DFT results

r2SCAN run on Pd₈AgGe₂ (space group C2/m, no. 12) finished: density = 10.88 g cm⁻³, average nearest-neighbour interatomic distance = 2.499 angstrom, unit-cell edge length a = 14.14 angstrom, lattice constant b = 4.004 angstrom, c = 6.446 angstrom, lattice angle β of the conventional cell = 112.5 degrees
MACE-MPA-0+D3(BJ) (machine-learned potential) run on CaZn₂O₃ (space group P3m1, no. 156) (remark: without LO-TO splitting) finished: maximum zone-center phonon frequency (no LO-TO splitting) = 544 cm⁻¹